First-principles data

crystal & symmetry & system & theory & ΔE$_f$ [eV] \\
\hline
Cs$_3$TeO$_4$F & P$\bar{4}$3m & neutral Te vacancy (V$_\text{Te}$), relative to the pure elements, supercell of 36 atoms & DFT (r2SCAN) & 10.78 \\